Computed values

Calculations on Ba4SbTe2I in Fmmm with PBEsol+D3(BJ) yield a calculated E_gap of 0.6 eV.

With DFT-LDA, we obtain for C8H14O4 in P1 (-0.5% biaxial strain in the (010) plane) (remark: doubtful: the cell may not be fully relaxed) a calculated E_gap of 5.0 eV.

With HSE, we obtain for HfZr2Ti2O10 in R3m, rhombohedral (at 5 gigapascals) a calculated E_gap of 3.4 eV.

With evGW0@r2SCAN, we obtain for ordered Ta1.5Nb0.5O5 in Cm, monoclinic (at 8 gigapascals) (remark: doubtful: the cell's symmetry or starting geometry may have kept it from a lower structure) a calculated E_gap of 4.2 eV.

Calculations on Nb4O5 in P4_2/nmc, tetragonal ((100) biaxial strain, ε_∥ = +2.4%, ε_⊥ = 0) with MGGAC yield a calculated E_gap of 0.0 eV.

Calculations on CoNiGe2Si2 in R3m, rhombohedral ((0001) biaxial strain, ε_∥ = +3%, ε_⊥ = 0) with GGA-PBEsol yield a calculated E_gap of 0.0 eV.

Calculations on ordered In0.8Al0.2Sb in Cm, monoclinic with HSE yield a calculated E_gap of 0.7 eV.

Calculations on Ir5Co in Cmmm, orthorhombic with DFT-LDA yield a calculated E_gap of 0.0 eV.

Calculations on Fe2NiPd in P4/mmm, tetragonal with GGA-PBEsol yield a calculated E_gap of 0.0 eV.

Calculations on LiMgFeO3 in Imm2, orthorhombic with r2SCAN-L yield a calculated E_gap of 0.8 eV.

With M06-SX, we obtain for AgIn3N2Se2 in P-4m2, tetragonal a calculated E_gap of 0.0 eV.

Calculations on InGaAsSb in Pmmn, orthorhombic with r²SCAN yield a calculated E_gap of 0.0 eV.